Formula	Theory	Remark	Result
CH$_2$CHCHCHO* + O* -> CH$_2$CHCHCO* + OH* on Ru (0001)	harmonic transition-state theory on rev-vdW-DF2	this method missed its lab check on barriers	log10(k$_f$/s⁻¹) at 200 °C, per site at unit coverages -0.9; log10(k$_f$/s⁻¹) at 300 °C, per site at unit coverages 1.6; log10(k$_f$/s⁻¹) at 400 °C, per site at unit coverages 3.3; base-10 logarithm of the per-site reverse rate constant in s⁻¹ at 300 °C and unit coverages 4.6
the reaction MoOBr* → MoO* + Br* on Mo(110)	harmonic transition-state theory on RPBE//rev-vdW-DF2	-	log10(k$_1$/s⁻¹), forward step, T = 200 °C 8.9; log10(k$_1$/s⁻¹), forward step, T = 300 °C 9.6; log10(k$_1$/s⁻¹), forward step, T = 400 °C 10.0; base-10 logarithm of the per-site reverse rate constant in s⁻¹ at 300 °C and unit coverages 11.3
the reaction CO2* → CO* + O* on Ir(111)	harmonic transition-state theory on RPBE//rev-vdW-DF2	the reactant is unbound in this method, so this means little	log10(k$_1$/s⁻¹), forward step, T = 200 °C 0.6; log10(k$_1$/s⁻¹), forward step, T = 300 °C 2.3; log10(k$_1$/s⁻¹), forward step, T = 400 °C 3.5
CHCHCHC(ads) → CHCHCC(ads) + H(ads) on Si-terminated CoSi$_2$(111)	harmonic transition-state theory on rev-vdW-DF2	this method missed its lab check on barriers	log10(k$_1$/s⁻¹), forward step, T = 200 °C -1.3; log10(k$_1$/s⁻¹), forward step, T = 300 °C 1.3; log10(k$_1$/s⁻¹), forward step, T = 400 °C 3.1; base-10 logarithm of the per-site reverse rate constant in s⁻¹ at 300 °C and unit coverages 5.2